Calculated properties

When a random solid solution of GaSb₀.₈₈₉As₀.₁₁₁ (#216) is calculated with HSE, the calculated electronic band gap is 0.82 eV.

We ran r²SCAN on the (001) surface of La4Cu3MoO12 (P21/m) (ending in O over La2MoO5) and found that its outward relaxation of surface O atoms relative to the slab center is -0.70 Å.

We ran r²SCAN on the hafnium oxysulfide(210) surface (#198) (outermost layer O, subsurface OS) and found that its outward relaxation of surface O atoms relative to the slab center is -0.15 Å.

When the tantalum self-interstitial (Taᵢ) in M-type lutetium tantalate (#15) is calculated with DD-RSH-CAM, the (5+/3+) level relative to the valence band maximum is 3.82 eV, the (5+/3+) level's depth below the conduction band minimum is 3.11 eV, the (3+/2+) level relative to the valence band maximum is 4.30 eV, the (3+/2+) level's depth below the conduction band minimum is 2.63 eV, the (2+/+) level relative to the valence band maximum is 4.37 eV and the (2+/+) level's depth below the conduction band minimum is 2.57 eV.

We ran r²SCAN on the (0001) surface of YRh5 (P6/mmm) (ending in 3 Rh over YRh2 and, on the other side, ending in YRh2 over 3 Rh) and found that its surface energy γ̄ (mean of top and bottom surfaces) is 2.11 J m⁻² and its isotropic part of the mean tensile surface stress is 1.9 N/m.

When a boron-site vacancy (V(B)) in h-boron nitride (#194) is calculated with HSE (remark: v_B(-3) may not be converged; v_B can rearrange into a lower defect; shallow levels aren't counted), the minimum stable defect charge q is -3 e.

When a chromium-on-magnesium substitution (Cr(Mg)) in ordered Mg₀.₅Zn₀.₅Se₀.₅S₀.₅ (#160) is calculated with r²SCAN with HSE06 band edges, the (+/0) level relative to the valence band maximum is 0.91 eV, the (+/0) level's depth below the conduction band minimum is 2.11 eV, the (0/-) level relative to the valence band maximum is 2.33 eV and the (0/-) level's depth below the conduction band minimum is 0.70 eV.

When the Pt₁₁Zr₉(321) surface (#87) (outermost layer Zr₂Pt₂, subsurface Zr₂Pt₂ and Zr) is calculated with r²SCAN, the electron work function is 3.76 eV.